We ran B2GP-PLYP-D3(BJ)//ωB97X-D3(BJ) on the gas-phase dissociative ionization e⁻ + SbCl2(SMe) → SbCl2⁺ + SMe + 2 e⁻ (remark: not checked against measurements) and found that its 0 K thermochemical threshold energy is 10.81 eV.
When the gas-phase dissociative electron attachment e⁻ + Hf(MeCp)2Me → Hf(MeCp)Me + MeCp⁻ is calculated with B2GP-PLYP-D3(BJ)//ωB97X-D3(BJ) (remark: not checked against measurements), the 0 K thermochemical threshold energy is 3.27 eV.
When the reaction Mo(C6H6)2* → Mo(cyclo[CCHCHCHCHCH])(C6H6)* + H* on Mo(110) precovered with 1.1 C6H6 per nm² (simulation cell of 1.75 nm² in the surface plane) is calculated with harmonic transition-state theory on r2SCAN+rVV10//rev-vdW-DF2 (remark: the same calculation in rev-vdW-DF2 missed its lab check on clean surfaces' barriers; any barrier to entering the layer is left out; may be too fast, as any rise to the separated fragments isn't counted), the log10(reaction probability per collision from the gas) at 300 °C, site blocking by the layer ignored is 0.0.
We ran DFT (r2SCAN) on an O atom (bonded to 1 In, 1 Ga and 1 Zn; 2.83 Å from the defect) at interstitial H (charge +1; as a hydroxyl; nearest metals Ga at 2.3 Å, Ga at 2.4 Å, Zn at 2.6 Å, Zn at 2.6 Å and Ga at 2.9 Å) in amorphous InGaZnO4 (remark: not checked against measurements; a learned potential made the glass; without the cell's charged background, about 0.2 eV higher per unit of positive charge; with the core hole its sign may differ) and found that its initial-state ΔBE(O 1s) vs. the O mean in the defect-free film is -0.33 eV and its O 1s binding energy shift without final-state effects, relative to the same atom in the absence of the defect is 0.10 eV.
When the reaction Si-O + HF → Si-F + H-O of one molecule with one Si-O bond in densified SiO2 glass (avg. over 3 typical bond sites) is calculated with PBE0-D3(BJ) on r2SCAN+rVV10 geometries (remark: the same calculation in r2SCAN+rVV10 missed its lab check on reaction energies; the glass is a bond-switching model; at some sites the attacked bond doesn't fully break), the reaction energy relative to the gas-phase molecule and the pristine glass (negative = exothermic) is 0.59 eV.
We ran r2SCAN+rVV10//rev-vdW-DF2 on the elementary step SiH3I* → SiH3* + I* on the Si-terminated (011) surface of PtSi (axes b < a < c) (remark: the same calculation in rev-vdW-DF2 missed its lab check) and found that its transition-state energy relative to the adsorbed reactant is 0.10 eV and its E_TS relative to the gas-phase reactant is -0.44 eV.
When SiHI on Si-terminated CoSi2(111) is calculated with rev-vdW-DF2, the nearest surface Co distance from adsorbate Si is 2.25 Å, the shortest Si(adsorbate)–Si(surface) bond length is 2.42 Å, the silicon–hydrogen bond length in the adsorbate is 1.50 Å and the silicon–iodine bond length in the adsorbate is 2.48 Å.
When interstitial hydrogen in amorphous indium zinc oxide (In:Zn = 1:3) is calculated with HISS + transition-state theory with r2SCAN prefactors (remark: a learned potential made the glass; the activation energy is too high, to judge by measurements), the σ_Ea of the defect diffusion coefficient over samples, charge +1, 100 to 400 °C is 0.17 eV.
When the reaction CH3C(CH2)CH2* → tmm* + H* on Si-terminated tetragonal WSi2(112) (tmm: trimethylenemethane) is calculated with harmonic transition-state theory on RPBE//rev-vdW-DF2, the log10 of the forward rate constant in s⁻¹ at 200 °C is 3.8, the log10 of the forward rate constant in s⁻¹ at 300 °C is 5.4, the log10 of the forward rate constant in s⁻¹ at 400 °C is 6.5 and the log10 of the reverse rate coefficient in s⁻¹ per surface site at 300 °C, for unit coverages of the reacting species is 1.9.
When layered hexagonal phase of AlN containing calcium at 25% and titanium at 25% of the cation sites, constrained to stay flat (stress-free, Al24Ca12Ti12N48 SQS supercell, one configuration) is calculated with DFT (PBEsol) (remark: the same calculation in HSE06 missed its lab check), the calculated energy gap (counting any defect levels) is 0.55 eV.
We ran HSE06 ΔSCF on r2SCAN geometries on C on O's site next to interstitial H in monoclinic ZrO2 in P21/c (charge +1, on the O site with 3 Zr at 2.05 to 2.16 Å, atom: O with 1 C at 1.50 Å and 3 Zr at 2.18 to 2.23 Å, 1.5 Å from the defect) (remark: such values missed their lab check) and found that its ΔE_B(O 1s) relative to the same site in the perfect lattice is 1.93 eV and its O 1s BE shift referenced to the mean over O sites in the pristine host is 1.68 eV.
We ran rev-vdW-DF2 on the band of the rock of CH3 bonded to Si (mixed with the bend of OH bonded to two Al; the highest in wavenumber of 3 such; 4 modes per cell) at the reacting site after the step O-H* + SiMe3(NMe2) → O-SiMe3* + HNMe2 on (0001)-oriented α-Al2O3 with a hydroxylated surface (15.3 bridging OH sites/nm²) (lateral cell size 1.4 nm²) (remark: not checked against measurements; the product may have lower forms) and found that its infrared intensity per cell for polarization perpendicular to the surface is 70 km/mol.
We ran RPBE on r2SCAN geometries on an extra Rh atom in amorphous Cu50Ta50 (relaxed from the largest voids, mean over sites) (remark: not checked against measurements; a learned potential made the glass) and found that its dissolution energy relative to bulk Rh is -0.38 eV and its E_sol(TS) of the lowest-barrier hop, ref. bulk Rh is 0.67 eV.
We ran r2SCAN+rVV10 on NH3 adsorbed on bare anatase TiO2(101) (coverage 0.86 per nm², intact) and found that its adsorption-induced deformation energy of the surface is 0.21 eV, its ΔE_def of the adsorbate is 0.00 eV, its ΔE_int of the deformed adsorbate and slab is -1.51 eV, its nonlocal dispersion contribution to the adsorption energy is -0.14 eV, its ZPE change on adsorption is 0.12 eV and its top harmonic vibrational wavenumber of the adsorbate is 3584 1/cm.
We ran r2SCAN+rVV10//rev-vdW-DF2 on the (10-11) surface plane of NbSi2 (niobium disilicide) in No. 181 (outer planes as cut: Si/NbSi/Nb/NbSi at depths of 0.0/0.5/1.1/1.7 Å) (remark: not checked against measurements) and found that its electron work function is 4.57 eV. Experimentally, NbSi2 (P6222) has a work function of 4.2 eV.
We ran transition-state theory on HSE06-D3(BJ)//r2SCAN+rVV10 on the reaction RuO4 → RuO4* (in which the surface's Si-N bond parts) at a full inhibitor layer of butyltrihydroxysilane (bound by Si(nBu)(OH)3 + NH2* → SiC4H11O3* + NH3; 3.4 per nm²), less one molecule per cell, on amorphous Si3N4 film surface with NH2 and NH site densities of 4.3 and 4.3 nm⁻², respectively (in-plane cell area 1.16 nm², pressure of the gas 10 Pa) (remark: not checked against measurements; a structure isn't fully relaxed; from a constrained structure, not a true saddle; its edge-sharing tetrahedra may be unusually reactive; one patch of a glass that a learned potential made; other bonds change too; the final products' energy is unknown; the reference layer relaxed to a lower form; the slab has a lower form; with estimated vibrations) and found that its lg(r_net / s⁻¹) per site, competing pathways excluded, T = 150 °C is -30.0, its lg(r_net / s⁻¹) per site, competing pathways excluded, T = 250 °C is -24.1 and its lg(r_net / s⁻¹) per site, competing pathways excluded, T = 350 °C is -20.1.
When a self-standing CeO2(100) film of 8 cationic layers derived from the bulk Fm-3m fluorite structure (bare surfaces) is calculated with r2SCAN+rVV10 (remark: not checked against measurements; the k-mesh can miss a band edge), the χ (bulk CBM, two-surface average) is 5.38 eV.
We ran CCSD(T)//PBE0-D3(BJ) on the gas-phase reaction [Be(NH2)2]2 → 2 Be(NH2)2 (remark: not checked against measurements) and found that its dissociation enthalpy (T = 298 K) is 205.4 kJ mol⁻¹.
When O-vacancy defect near the interface of an amorphous SiO2 film on amorphous InGaZnO4 (5.5 Å into the amorphous SiO2 from interface 1, total charge 0, reaction: Si-Si + H2 → Si-H + H-Si) is calculated with DFT (r2SCAN) (remark: one path at one site in one model; may include a change elsewhere in the stack; only H's modes are counted; not checked against measurements), the change in forward barrier height due to zero-point energy, for hydrogen is 0.053 eV, the zero-point energy contribution to the forward reaction barrier for deuterium is 0.038 eV, the change in reverse barrier height due to zero-point energy, H case is -0.103 eV, the zero-point energy correction to the reverse barrier for deuterium is -0.073 eV, the ΔE_ZPE (reaction, H) is 0.157 eV and the zero-point energy correction to the reaction energy, with deuterium is 0.111 eV.
When a gallium vacancy defect in 3C-gallium monophosphide (charge -1, spin 1, about C3v symmetry, nucleus: Ga with 4 P at 2.33 to 2.39 Å, 4.44 Å from the atom with the most spin, mean of 3 alike) is calculated with PBEsol on HSE06 geometries (remark: rough, as it's sensitive to the k-mesh; the isotropic part lacks core polarization), the isotropic hf interaction constant a of ⁶⁹Ga is 5.42 MHz and the b(⁶⁹Ga) (axial hf term, A∥ = a + 2b) is 1.19 MHz.
When a Ga dangling bond (backed by three N) near the interface of SiO2 on the polar faces of Al0.25Ga0.75N (0.6 Å into the Al0.25Ga0.75N from interface 1, the metal face, (0001), of Al0.25Ga0.75N against SiO2, total charge 0, reaction: Ga• + H2O → Ga-OH + H) is calculated with RPBE (remark: one path at one site in one model; the released atom ends up bonded, not free; may include a change elsewhere in the stack; the reactants have a lower arrangement; not checked against measurements), the initial-state energy, E_IS, with the lone neutral dangling bond and H2O in the gas phase as the energy zero is -0.51 eV.
When a free-standing (110) film of 12 cation layers cut from zinc blende (F-43m) AlN (indices based on a 4.4 × 4.4 × 4.4 Å unit cell, bare surfaces) is calculated with r2SCAN+rVV10 (remark: this method missed its lab check), the surface relaxation of the metal-layer spacing d_1,2 compared with the bulk crystal (first layer outermost, mean of both surfaces) is -15.5 %, the surface relaxation of the metal-layer spacing d_2,3 compared with the bulk crystal (first layer outermost, mean of both surfaces) is 3.9 %, the surface relaxation of the metal-layer spacing d_3,4 compared with the bulk crystal (first layer outermost, mean of both surfaces) is -1.0 %, the surface relaxation of the metal-layer spacing d_4,5 compared with the bulk crystal (first layer outermost, mean of both surfaces) is 0.4 %, the surface relaxation of the metal-layer spacing d_5,6 compared with the bulk crystal (first layer outermost, mean of both surfaces) is -0.1 % and the surface relaxation of the metal-layer spacing d_6,7 compared with the bulk crystal (first layer outermost, mean of both surfaces) is 0.1 %.
When a gallium-on-hafnium substitution in ordered Hf0.5Zr0.5O2 in No. 7 (ordered alloy, lowest-energy configuration for each charge state) is calculated with hybrid DFT (HSE06) (remark: not checked against measurements), the lowest of the three principal elastic dipole components, charge -1, Fermi level pinned to the VBM (positive = lattice dilation) is -3.2 eV, the second-largest principal value of the elastic dipole tensor P_ij at q = -1 with the Fermi level at the valence band edge (positive sign for expansion) is -2.0 eV and the largest principal value of the elastic dipole tensor in charge state -1 with the Fermi level at the VBM (positive for lattice expansion) is 4.5 eV.
When B on Mg's site next to interstitial H in MgO in Fm-3m (charge +2, Cs symmetry, atom: the defect's B, with 3 O and 3 Mg as neighbours) is calculated with DFT (r2SCAN), the largest wavenumber from the one-atom partial Hessian (rest of the lattice frozen) is 1045 1/cm, the ν̃_E (intermediate-stiffness axis, all other atoms fixed) is 1009 1/cm and the lowest vibrational wavenumber from the single-atom partial Hessian (all other atoms frozen) is 663 1/cm.